First-principles data

Calculations on ζ-Ti₄N₃(112̄0) surface (d_slab = 7.4 Å) with HSE06 yield a vacuum work function of 2.90 eV. Calculations on RuRh₃ [I4/mmm] with r2SCAN-L yield an electronic density of states near the Fermi level (within about 0.2 eV) of 1.292 states/eV per atom and a Fermi-surface average of v_F of 4.675 10⁵ m/s. With HSE06, we obtain for the (0001) surface of PtCu3 [P63/mmc] (6.3 Å film) an electronic density of states near the Fermi level (within about 0.2 eV) of 0.261 states/eV per atom. Calculations on ordered Hf₀.₅Zr₀.₅Ga(110) surface [I4₁md] (d_slab = 6.8 Å) with HISS yield a vacuum work function of 4.58 eV. Calculations on the I(S) defect in V₅S₄ [I4/m] (substituted fraction x = 1/12) with HSE06 yield a substitutional energy of 3.49 eV. Calculations on LaPt₂SnP(110) surface [P4/nmm] (d_slab = 6.7 Å) with HISS yield a calculated energy band gap of 0.00 eV. With PBEsol, we obtain for the Sn(Mn) defect in full-Heusler MnCo₂Al (substituted fraction x = 1/8) a substitutional energy of 0.69 eV. With PBEsol+DMFT, we obtain for S substituting for F (site 1 of 3) in NiBF5 [C2/c] (1 in 20) (remark: not the ground state) a maximum PM-phase persistent d-shell moment of 1.938 μB and a maximum instantaneous local moment of a d shell of 1.954 μB. With PBEsol+D3(BJ)+U, we obtain for the (110) surface of ceria (CeO₂) [Fm3̄m] (d_slab = 9.5 Å) (remark: doubtful: it includes the strain energy of another functional's geometry) an E_surf of 1.71 J/m². Measurements on CeO2 (Fm-3m) find a mean surface energy of 1.16 J/m² (surface enthalpy, anhydrous surface, averaged over facets, calorimetry on nanoparticles). With r2SCAN+D3(BJ), we obtain for CaRh₂GaSi(100) surface [I4mm] (d_slab = 4.1 Å) a vacuum work function of 4.10 eV. Calculations on B2CV6 [R-3] with WC yield an electronic density of states near the Fermi level (within about 0.4 eV) of 0.788 states/eV per atom. Calculations on BaInP(100) surface [Pnma] (d_slab = 15.2 Å) with r2SCAN yield an E_surf of 0.81 J/m².